crystal & symmetry & case & method & remark & result \\
\hline
trigonal AlGaInSb3 & P3m1 & +3.6% strain along [11-20], no Poisson relaxation & DFT (PBE) & - & strain-induced change in total energy 9.678 meV per atom; longitudinal stress in uniaxial tension (+) or compression (−) 2.575 GPa \\
rhombohedral Pb2SSe & R-3m & +0.75% isotropic strain within the (0001) plane & PET-MAD-S 1.6 (machine-learned potential) & - & strain-induced change in total energy 0.633 meV per atom; mean in-plane stress (negative in compression) 0.475 GPa \\
trigonal lanthanum yttrium oxide & P3m1 & +2.25% isotropic strain within the (10-10) plane & DFT (PBE) & - & strain-induced change in total energy 2.898 meV per atom; mean in-plane stress (negative in compression) 1.435 GPa \\
Sc4InAlN6 & C2/m & -1% uniaxial strain along [001] & PET-OMat-S (machine-learned potential) & - & strain-induced change in total energy 1.222 meV per atom; longitudinal stress in uniaxial tension (+) or compression (−) -3.469 GPa \\
monoclinic Co2GeNi2Si3 & Pm & -1.5% isotropic strain within the (001) plane & GFN1-xTB (tight binding) & - & strain-induced change in total energy 3.171 meV per atom; mean in-plane stress (negative in compression) -2.779 GPa \\
cubic lithium tungsten oxide & Fd-3m & -1.2% isotropic strain within the (001) plane & DFT (PBEsol) & - & strain-induced change in total energy 1.247 meV per atom; mean in-plane stress (negative in compression) -1.331 GPa \\
WRe2S3Se3 & - & sheet, +1% biaxial strain in its plane & DFT (PBE) & - & strain-induced change in total energy 2.425 meV per atom; mean in-plane stress (σxx + σyy)/2 (negative in compression) 1.258 N/m \\
trigonal CdHgSTe & P3m1 & +0.8% isotropic strain within the (0001) plane & Stillinger-Weber (force field) & - & strain-induced change in total energy 1.060 meV per atom; mean in-plane stress (negative in compression) 0.731 GPa \\
hexagonal AlBNP & P-6m2 & ε_biax = +1.5% in the (0001) plane, all other strains zero & PBE+D3(BJ) & - & strain-induced change in total energy 11.20 meV per atom; mean in-plane stress (negative in compression) 8.332 GPa \\
hexagonal CuSbSr & P63/mmc & +3% isotropic strain within the (0001) plane & r2SCAN meta-GGA & - & strain-induced change in total energy 19.13 meV per atom; mean in-plane stress (negative in compression) 3.800 GPa \\
GeSiN2O & Cm & -3.6% biaxial strain in the (001) plane, other dimensions held & AM05 & - & strain-induced change in total energy 32.77 meV per atom; mean in-plane stress (negative in compression) -11.47 GPa \\
α-cristobalite silicon dioxide & P41212 & uniaxial strain ε = -1.5% along [001] & Tersoff (force field) & - & strain-induced change in total energy 0.503 meV per atom; longitudinal stress in uniaxial tension (+) or compression (−) -0.697 GPa \\
cubic strontium fluoride & - & +1% isotropic strain within the (110) plane & DFT-LDA & - & strain-induced change in total energy 1.099 meV per atom; mean in-plane stress (negative in compression) 1.370 GPa \\
tetragonal Cl5Cs3Zn & I4/mcm & +1.5% strain along [100], no Poisson relaxation & SevenNet-l3i5 (machine-learned potential) & - & strain-induced change in total energy 0.392 meV per atom; longitudinal stress in uniaxial tension (+) or compression (−) 0.221 GPa \\
tetragonal BST50 & I4mm & -2% isotropic strain within the (100) plane & PET-OMat-S (machine-learned potential) & - & strain-induced change in total energy 8.246 meV per atom; mean in-plane stress (negative in compression) -5.317 GPa \\
trigonal GaInP2 & P3m1 & -2.4% isotropic strain within the (0001) plane & GFN1-xTB (tight binding) & - & strain-induced change in total energy 12.92 meV per atom; mean in-plane stress (negative in compression) -3.696 GPa \\
ilmenite-type zinc metastannate & R-3 & +1% isotropic strain within the (0001) plane & DFT (PBEsol) & - & strain-induced change in total energy 2.336 meV per atom; mean in-plane stress (negative in compression) 3.446 GPa \\
diamond (carbon) & - & ε_biax = -3% in the (001) plane, all other strains zero & MACE-MPA-0 (machine-learned potential) & - & strain-induced change in total energy 32.77 meV per atom; mean in-plane stress (negative in compression) -33.39 GPa \\
orthorhombic InSeTeTl & Ima2 & +1% isotropic strain within the (010) plane & PET-OMAD-S (machine-learned potential) & - & strain-induced change in total energy 0.940 meV per atom; mean in-plane stress (negative in compression) 0.499 GPa \\
monoclinic Ag3Cu3Sn2 & Pm & -1% isotropic strain within the (001) plane & PET-OMAD-S (machine-learned potential) & - & strain-induced change in total energy 0.909 meV per atom; mean in-plane stress (negative in compression) -0.883 GPa \\
t-tellurium & - & [1-100], [11-20] shear strain component = +1.5% & DFT-LDA & - & strain-induced change in total energy 0.478 meV per atom; shear component of the stress tensor 0.334 GPa \\
tetragonal CoO6Sr2Ti & P4/mmm & uniaxial strain ε = +1.5% along [001] & DFT (PBEsol) & doubtful & strain-induced change in total energy 1.521 meV per atom \\
In3AlN4 & R3m & -3% biaxial strain in the (10-10) plane & GFN1-xTB (tight binding) & - & strain-induced change in total energy 12.47 meV per atom; mean in-plane stress (negative in compression) -4.148 GPa \\
W5Si3 & I4/mcm & +2% uniaxial strain along [001], other dimensions held & PET-OMAD-S (machine-learned potential) & - & strain-induced change in total energy 6.632 meV per atom; longitudinal stress in uniaxial tension (+) or compression (−) 7.202 GPa \\
trigonal Ge4SiSn3 & P3m1 & ε_biax = -1.5% in the (11-20) plane, all other strains zero & DFT (PBE) & - & strain-induced change in total energy 4.246 meV per atom; mean in-plane stress (negative in compression) -1.664 GPa \\
trigonal Cl6Cs2CuSc & P-3m1 & -1% isotropic strain within the (11-20) plane & SevenNet-l3i5 (machine-learned potential) & - & strain-induced change in total energy -0.773 meV per atom; mean in-plane stress (negative in compression) -0.402 GPa \\
trigonal CoNi2Si6 & P-3m1 & +1.5% isotropic strain within the (0001) plane & revPBE & doubtful & strain-induced change in total energy 6.008 meV per atom \\
rhombohedral Mg4O7Zn3 & R-3m & uniaxial strain ε = +3% along [1-100] & rigid-ion Morse (force field) & - & strain-induced change in total energy 6.590 meV per atom; longitudinal stress in uniaxial tension (+) or compression (−) 7.391 GPa \\
SnSiS2Se2 & - & sheet, +3% biaxial strain in its plane & MACE-MPA-0 (machine-learned potential) & - & strain-induced change in total energy 20.78 meV per atom; mean in-plane stress (σxx + σyy)/2 (negative in compression) 2.712 N/m \\
monoclinic Ir6MoTi5 & Pm & +0.75% isotropic strain within the (010) plane & PET-OMAD-S (machine-learned potential) & - & strain-induced change in total energy 1.747 meV per atom; mean in-plane stress (negative in compression) 2.493 GPa \\
Ti3AlC2 & P63/mmc & +3% uniaxial strain along [11-20], other dimensions held & PET-MAD-S 1.6 (machine-learned potential) & - & strain-induced change in total energy 11.21 meV per atom; longitudinal stress in uniaxial tension (+) or compression (−) 9.271 GPa \\
tetragonal As2MoRbRu & I-4m2 & uniaxial strain ε = +0.8% along [110] & PET-OMAD-S (machine-learned potential) & - & strain-induced change in total energy 0.374 meV per atom; longitudinal stress in uniaxial tension (+) or compression (−) 0.670 GPa \\